Simulation summary

Within PET-OMat-S (machine-learned potential), tetragonal NaLaVO<sub>4</sub> (P4/nmm) (remark: not the ground state) is found to have a Voigt–Reuss–Hill shear modulus of 44.93 GPa, a VRH Young's modulus of 118.4 GPa, a C<sub>11</sub> of 192.2 GPa, a C<sub>12</sub> of 46.43 GPa, a C<sub>13</sub> of 91.83 GPa and a C<sub>33</sub> of 129.2 GPa.

cubic ordered ScSe<sub>0.75</sub>S<sub>0.25</sub> (Pm-3m) was studied in r2SCAN meta-GGA, where its atomic volume equals 20 Å³/atom.